GGA-PBEsol run on Pb3Si5 (space group Amm2) finished: volume = 26 Å³ per atom
r2SCAN+SOC run on TeMoO6, sheet (remark: doubtful) finished: ionization potential = 8.1 eV
GGA-PBE run on Pb3GeSSe2Te, sheet, +0.75% uniaxial strain along a shortest lattice vector (remark: doubtful) finished: ionization potential = 4.6 eV
GGA-PBE run on Pb2FeTaO6 (space group Pmm2), -1% biaxial strain in the (010) plane (remark: not the ground state) finished: longest distance from Pb to its first shell of neighbours = 2.861 Å, strain normal to the (010) plane = 0.795 %
GGA-PBE run on MnFe2Co (space group P2/m), +1% biaxial strain in the (001) plane finished: volume = 12 Å³ per atom
GGA-PBEsol run on cubic Na3SbSe4, +2% biaxial strain in the (001) plane, other dimensions held finished: mean distance to the nearest neighbour = 2.721 Å, shortest distance from Sb to its first shell of neighbours = 2.503 Å, longest distance from Sb to its first shell of neighbours = 2.503 Å
PBE0 run on zinc-blende CuCl (space group F-43m), started as zinc blende finished: theoretical band gap = 2.5 eV [experimental value: band gap 3.4 eV (direct)]
GGA-PBEsol run on Nb3Pt2Al7 (space group Fmmm), on the lattice of Nb3Ni2Al7 finished: mean distance to the nearest neighbour = 2.683 Å, mean distance from the Pt site to its 12 nearest neighbours = 2.774 Å
PET-MAD-S 1.6 (machine-learned potential) run on TaNb6C7 (space group R-3m), +3% uniaxial strain along [11-20] finished: energy relative to the unstrained cell = 7.434 meV/atom, uniaxial stress, positive in tension = 7.664 GPa
LAK run on BaCaTi2O6 (space group P4/mmm), P4/mmm order with 33% unlike pairs finished: theoretical band gap = 2.4 eV
optB88-vdW run on Cu6GaPb (space group Pmm2) finished: theoretical band gap = 0.0 eV
DFT-LDA run on Pd2Ni2GeSi3 (space group Pm), +4.5% shear strain between [010] and [100] finished: density of states within about 0.2 eV of the Fermi level = 0.300 states/eV per atom
r²SCAN run on ZnSnN2 (space group R3m) finished: energy of formation = 0.0 eV per atom
GGA-PBEsol run on Sc5Al2N7 (space group C2/m) (remark: doubtful: the gap is so narrow that the bands may be inverted) finished: hole mass (harmonic mean over directions) = 0.400 m_e
r²SCAN run on HfGe2 (space group Cmcm), -1% biaxial strain in the (001) plane finished: longest distance from Ge to its first shell of neighbours = 2.852 Å, strain normal to the (001) plane = 0.621 %
GGA-PBE run on GeTiO4 (space group P-421m) finished: theoretical band gap = 1.4 eV
GGA-PBE run on TiNb2CN2 (space group P-3m1) (remark: doubtful: it includes the strain energy of another functional's geometry) finished: energy of formation = -1.1 eV per atom
GGA-PBE run on ordered Ta0.5Nb0.5Al3 (space group C2/m) finished: density of states within about 0.2 eV of the Fermi level = 0.130 states/eV per atom
GGA-PBE run on Cu2InGaO4 (space group P-3m1) (remark: doubtful) finished: hole mass (harmonic mean over directions) = 3.175 m_e
GGA-PBE run on SrHfBi2Sb4 (space group P4/mmm), at 3 GPa finished: volume = 27 Å³ per atom
GGA-PBE run on La4Mn3RuSi4 (space group Pmm2) (remark: doubtful: it includes the strain energy of another functional's geometry) finished: energy of formation = -0.5 eV per atom
r²SCAN run on IrCo3GeSi3 (space group Pm) finished: density of states within about 0.2 eV of the Fermi level = 0.298 states/eV per atom, spin polarisation near the Fermi level = -19.52 %, largest spin moment on one atom = 0.648 μB
r²SCAN run on PdTe2, sheet, +2% biaxial strain in its plane finished: lowest optical phonon at the zone centre (negative if imaginary) = 66.59 cm⁻¹
DFT-LDA run on Ba2ZrTiO6 (space group P4/mmm), +1% uniaxial strain along [110] finished: volume = 13 Å³ per atom
MACE-MPA-0 (machine-learned potential) run on CuPt-ordered InP0.5As0.5, -2% biaxial strain in the (0001) plane (remark: without LO-TO splitting) finished: top optical phonon = 296 cm⁻¹
MACE-MPA-0 (machine-learned potential) run on ZrSi3O8 (space group P3m1) finished: volume = 20 Å³ per atom
GGA-PBE run on V4MoN5 (space group R-3m) finished: volume = 9 Å³ per atom
GGA-PBEsol run on Mg4AlSb (space group R-3m), on the lattice of Mg4InSb finished: mean distance to the nearest neighbour = 2.830 Å, mean distance from the Al site to its 8 nearest neighbours = 2.838 Å
DFT-LDA run on Ag2InGaTe4 (space group Fmm2), +3.6% uniaxial strain along [010], other dimensions held finished: mean distance to the nearest neighbour = 2.699 Å, shortest distance from In to its first shell of neighbours = 2.831 Å, longest distance from In to its first shell of neighbours = 2.858 Å
PET-OMat-S (machine-learned potential) run on PbSi5C2Ge4 (space group Cm) finished: lowest optical phonon at the zone centre (negative if imaginary) = 69.29 cm⁻¹
GGA-PBEsol run on CsGeI2Br (space group Pmmm), -2% uniaxial strain along [100] finished: mean electron mass = 0.19 electron masses
GLLB-SC run on InGaPAs (space group R3m), +0.5% biaxial strain in the (0001) plane finished: theoretical band gap = 0.6 eV